Computed values

[PBEsol] Co8N [Fm-3m, #225], [001], [110] shear strain component = +4.5%: magnetic moment = 1.22 Bohr magnetons per atom
[LDA] MgCo3C [Pm-3m, #221], lattice fixed to that of Co3ZnC: magnetic moment = 0.15 Bohr magnetons per atom